Ba2BiSb2 (space group Immm) by r²SCAN+rVV10 (remark: has imaginary modes; without LO-TO splitting) => ω_max(Γ) 127 cm^-1
Sr2Ge3O8 (space group C2/m), holes by r²SCAN + spin-orbit coupling => max. power factor/τ (T = 300 K) 18 ×10¹⁰ W/(m K² s), max. power factor/τ (T = 600 K) 22 ×10¹⁰ W/(m K² s), max. power factor/τ (T = 900 K) 23 ×10¹⁰ W/(m K² s)
Nd4Sb3 (space group I-43d) by r²SCAN+rVV10 => √⟨u²⟩ per Cartesian component for Nd at 0 K 0.038 Å, √⟨u²⟩ per Cartesian component for Sb at 0 K 0.038 Å
MgZnSi2P4 (space group I-4), phosphorus 2p3/2 core state by HSE06 => core-electron binding energy (CEBE) measured from the VB top 127.70 eV